Calculated properties

According to DFT-PBEsol, rhombohedral zinc scandium selenide ZnScSe2 (space group R-3m) has a density of states within about 0.2 eV of the Fermi energy of 0.554 states/eV per atom, a mean carrier speed at the Fermi energy of 3.310 10⁵ m/s, a free-carrier plasma energy averaged over all directions of 3.076 eV, a basal-plane Drude plasma energy ħω_p of 2.648 eV, an intraband plasma frequency ω_p (E ∥ c) of 3.788 eV and a bulk resistivity × MFP, directional mean of 20.12 10⁻¹⁶ Ω m².